With detailed balance with unit sticking on optB88-vdW//rev-vdW-DF2, we obtain for CpH/Ir(211) (remark: the same calculation in rev-vdW-DF2 missed its lab check on binding energies) a log10 of the thermal desorption rate constant k_des in s⁻¹ at 200 °C of -15.1, a log10 of the thermal desorption rate constant k_des in s⁻¹ at 300 °C of -9.3 and a log10 of the thermal desorption rate constant k_des in s⁻¹ at 400 °C of -5.3.

Calculations on the cyclo[C(CHCH3)CHCHCHCH] surface species on rhodium (111) with detailed balance with unit sticking on rev-vdW-DF2 (remark: this method missed its lab check on binding energies) yield a log10 of the thermal desorption rate constant k_des in s⁻¹ at 200 °C of -19.2, a log10 of the thermal desorption rate constant k_des in s⁻¹ at 300 °C of -12.5 and a log10 of the thermal desorption rate constant k_des in s⁻¹ at 400 °C of -7.9.

Calculations on CH3Br adsorbed on Mo(111) with detailed balance with unit sticking on rev-vdW-DF2 (remark: this method missed its lab check on binding energies) yield a log10 of the thermal desorption rate constant k_des in s⁻¹ at 200 °C of 7.3, a log10 of the thermal desorption rate constant k_des in s⁻¹ at 300 °C of 8.6 and a log10 of the thermal desorption rate constant k_des in s⁻¹ at 400 °C of 9.4.

With detailed balance with unit sticking on rev-vdW-DF2, we obtain for HF adsorbed on Si-terminated Mo5Si3(110) (remark: this method missed its lab check on binding energies) a log10 of the thermal desorption rate constant k_des in s⁻¹ at 200 °C of 11.8, a log10 of the thermal desorption rate constant k_des in s⁻¹ at 300 °C of 12.1 and a log10 of the thermal desorption rate constant k_des in s⁻¹ at 400 °C of 12.2.

With detailed balance with unit sticking on r2SCAN+rVV10//rev-vdW-DF2, we obtain for SiCl3OH on the Mo/Si-terminated (110) surface of tetragonal MoSi2 (remark: the same calculation in rev-vdW-DF2 missed its lab check on binding energies) a log10 of the thermal desorption rate constant k_des in s⁻¹ at 200 °C of 0.9, a log10 of the thermal desorption rate constant k_des in s⁻¹ at 300 °C of 3.7 and a log10 of the thermal desorption rate constant k_des in s⁻¹ at 400 °C of 5.6.

With detailed balance with unit sticking on optB88-vdW//rev-vdW-DF2, we obtain for NbI4 on Si-terminated NbSi2(10-12) (remark: the same calculation in rev-vdW-DF2 missed its lab check on binding energies; the surface itself rearranges) a log10 of the thermal desorption rate constant k_des in s⁻¹ at 200 °C of -22.3, a log10 of the thermal desorption rate constant k_des in s⁻¹ at 300 °C of -15.2 and a log10 of the thermal desorption rate constant k_des in s⁻¹ at 400 °C of -10.3.

With detailed balance with unit sticking on rev-vdW-DF2, we obtain for the RuF5 adsorbate on Ru(0001) (remark: this method missed its lab check on binding energies) a log10 of the thermal desorption rate constant k_des in s⁻¹ at 200 °C of -28.2, a log10 of the thermal desorption rate constant k_des in s⁻¹ at 300 °C of -20.2 and a log10 of the thermal desorption rate constant k_des in s⁻¹ at 400 °C of -14.5.

Calculations on Al(N(CH3)2)2Br(ads) on Al3Ta(110) (Al termination) with detailed balance with unit sticking on RPBE//rev-vdW-DF2 (remark: the same calculation in rev-vdW-DF2 missed its lab check on binding energies) yield a log10 of the thermal desorption rate constant k_des in s⁻¹ at 200 °C of 4.2, a log10 of the thermal desorption rate constant k_des in s⁻¹ at 300 °C of 6.9 and a log10 of the thermal desorption rate constant k_des in s⁻¹ at 400 °C of 8.8.

With detailed balance with unit sticking on rev-vdW-DF2, we obtain for AlH2Cl adsorbed on θ-CuAl2(001) with Al termination (remark: this method missed its lab check on binding energies) a log10 of the thermal desorption rate constant k_des in s⁻¹ at 200 °C of -1.1, a log10 of the thermal desorption rate constant k_des in s⁻¹ at 300 °C of 2.0 and a log10 of the thermal desorption rate constant k_des in s⁻¹ at 400 °C of 4.1.

Calculations on the Al(CH2CHCH2)Cl2 adsorbate on the Al/Rh-terminated RhAl(110) facet with detailed balance with unit sticking on RPBE//rev-vdW-DF2 (remark: the same calculation in rev-vdW-DF2 missed its lab check on binding energies) yield a log10 of the thermal desorption rate constant k_des in s⁻¹ at 200 °C of 8.1, a log10 of the thermal desorption rate constant k_des in s⁻¹ at 300 °C of 10.0 and a log10 of the thermal desorption rate constant k_des in s⁻¹ at 400 °C of 11.3.

Calculations on adsorbed TiCl3 on the Si termination of C49-TiSi2(021) (indexed with a < c < b) with detailed balance with unit sticking on rev-vdW-DF2 (remark: this method missed its lab check on binding energies; the surface itself rearranges) yield a log10 of the thermal desorption rate constant k_des in s⁻¹ at 200 °C of -7.1, a log10 of the thermal desorption rate constant k_des in s⁻¹ at 300 °C of -2.7 and a log10 of the thermal desorption rate constant k_des in s⁻¹ at 400 °C of 0.3.

Calculations on cyclo[CH2CH2CH2CH2CH2]* on Co/Si-terminated CoSi(100) with detailed balance with unit sticking on r2SCAN+rVV10//rev-vdW-DF2 (remark: the same calculation in rev-vdW-DF2 missed its lab check on binding energies; the slab's lower magnetic state isn't used) yield a log10 of the thermal desorption rate constant k_des in s⁻¹ at 200 °C of 8.9, a log10 of the thermal desorption rate constant k_des in s⁻¹ at 300 °C of 10.1 and a log10 of the thermal desorption rate constant k_des in s⁻¹ at 400 °C of 10.9.